DFT results

* triclinic Hf4Zr3C2N5 (P1), neutral Zr vacancy (VZr) (site 1 of 3), 42-atom cell, from the pure elements: HSE06 (remark: doubtful: it includes the strain energy of another functional's geometry) E_f 2.8 eV
* rhombohedral Zr4InTe8 (R-3m): BEEF-vdW mean density of states in a window of roughly ±0.4 eV centred on E_F 0.436 states/eV per atom
* tetragonal BaCaGa (P4/nmm), neutral Ca interstitial (Ca_i), 24-atom cell: r2SCAN mean density of states in a window of roughly ±0.4 eV centred on E_F 0.993 states/eV per atom
* Zr3S2Se4, Bi-on-Se substitution (BiSe) (site 1 of 2) in a sheet, 1 in 12: HSE06 calculated widest gap in the density of states around E_F 0.425 eV, calculated E_gap (HOMO-LUMO) 0.000 eV
* trigonal Pd4Cu3Al2 (P-3m1): PBEsol elastic modulus C33 314.6 GPa, elastic modulus C44 55.49 GPa, Hill-averaged Poisson ratio 0.345, longitudinal sound velocity v_l (polycrystalline) 5.272 km/s, polycrystalline shear wave velocity 2.566 km/s, elastic-constant Debye temperature T_D 363.2 K
* tetragonal Nb3B2 (P4/mbm), Al-on-Nb substitution (AlNb) (6-fold site), 1 in 18: r2SCAN mean density of states in a window of roughly ±0.4 eV centred on E_F 0.322 states/eV per atom
* HgS (Pmmn), (100) surface, 6.3 Å film: SCAN+rVV10 (remark: doubtful: it includes the strain energy of another functional's geometry) surface energy 0.3 J/m2
* monoclinic bismuth orthoborate (001) surface (P2_1/c), 7.9 Å film: LDA (remark: doubtful: it includes the strain energy of another functional's geometry) surface energy 0.7 J/m2
* Bi2Sb2S3Te3, neutral S vacancy (VS) (next to 1 Bi and 2 Sb) in a sheet, 20-atom cell: PBEsol (remark: doubtful) electron affinity (EA) 4.4 eV
* tetragonal beryllium diphosphide (001) surface (P4_12_12), 12.7 Å film: PBEsol calculated bandgap 1.3 eV
* TiMoSiC3 (P3m1), neutral Ti vacancy (site 2 of 2), 48-atom cell, from the pure elements: HSE06 (remark: doubtful: it includes the strain energy of another functional's geometry) E_f 5.9 eV
* tetragonal MoPt6Pd (P4/mmm), neutral Pd antisite on the Mo site (PdMo), 32-atom cell, from the pure elements: MS-PBEl (remark: doubtful: it includes the strain energy of another functional's geometry) E_f 1.1 eV